When tetragonal strontium palladium germanide (SrPd2Ge2) (I4/mmm) is calculated with DFT-r2SCAN, the electronic density of states near the Fermi level (within about 0.2 eV) is 0.524 states/eV per atom.
When a trigonal ordered Ga0.75Al0.25As(11-20) slab (P3m1) (t_film = 6.0 Å) is calculated with DFT-PBEsol, the average nearest-neighbor distance is 2.444 angstrom, the slab thickness between the outermost nuclei is 4.465 angstrom and the minimum atomic pair distance r_min is 2.416 angstrom.
When a wurtzite aluminum monophosphide(10-10) slab (t_film = 6.7 Å) is calculated with DFT (LDA), the surface energy is 1.0 J m-2.
When the point defect Fe_Ni in cubic nickel disilicide (Fm-3m) (1/8 substitution) is calculated with DFT-PBEsol, the unit-cell edge length a is 5.362 angstrom, the average distance from the dopant site to its 8 nearest neighbors is 2.279 angstrom and the volumetric strain based on volume per atom is -1.561 %.
We ran DFT-PBEsol on a cubic intermetallic AuLiGa(110) slab (F-43m) (t_film = 14.9 Å) and found that its electronic density of states near the Fermi level (within about 0.2 eV) is 0.425 states/eV per atom.
When a hcp gold(0001) slab (P63/mmc) (t_film = 7.3 Å) is calculated with DFT-PBE, the vacuum work function is 5.3 eV. When Au (Fm-3m) is measured, the work function is 5.32 eV.
When Bi2Sb2STe4Se (Cm) is calculated with rVV10 (remark: doubtful: it includes the strain energy of another functional's geometry), the alloy formation enthalpy from the C2/m parent compounds Bi2Sb2STe5 and Bi2Sb2SSe5 is 1.119 meV atom⁻¹.
We ran DFT (LDA) on a cubic intermetallic LiMg2Ga(110) slab (Fm-3m) (t_film = 4.6 Å) and found that its vacuum work function is 3.9 eV.
When the (001) surface of TaNb2CN2 (Immm) (4.7 Å film) is calculated with DFT-PBEsol, the average nearest-neighbor distance is 2.132 angstrom, the slab thickness between the outermost nuclei is 3.013 angstrom and the minimum atomic pair distance r_min is 2.095 angstrom.
When a 2D form of rhombohedral Sn3SeS5 (R3) (2-layer) is calculated with PBE+D3(BJ), the calculated electronic band gap is 1.3 eV.
We ran DFT-PBE on a (001) film of ZnWO4 (about 7 Å thick, with S for the outermost O) and found that its E_vac − E_CBM is 4.9 eV.
When orthorhombic diindium pentatelluride (Cmc21) is calculated with r2SCAN+D3(BJ), the unit-cell edge length a is 4.325 angstrom, the b is 16.65 angstrom, the c lattice constant is 13.66 angstrom, the ρ is 5.857 g cm⁻³, the average nearest-neighbor distance is 2.814 angstrom and the mean interlayer distance is 6.831 angstrom.
We ran DFT-PBE on the neutral point defect N_i in tetragonal manganous sulfide (I-4m2) (in the manganese-rich limit, using a cell of 32 atoms) and found that its formation energy E_f is 1.1 eV.
When the (100) surface of Zn5S2Se3 (I-4m2) (4.0 Å film) is calculated with DFT-PBE, the E_vac − E_CBM is 3.4 eV.
When the (001) surface of WMo2Si6 (C222) (6.6 Å film) is calculated with DFT-PBEsol, the average nearest-neighbor distance is 2.520 angstrom, the slab thickness between the outermost nuclei is 4.465 angstrom and the minimum atomic pair distance r_min is 2.441 angstrom.
When a neutral As vacancy (next to 1 Al and 3 B) in BAl3P2As2 (P3m1) (32-atom cell, from the pure elements) is calculated with DFT-PBEsol, the formation energy E_f is 2.0 eV.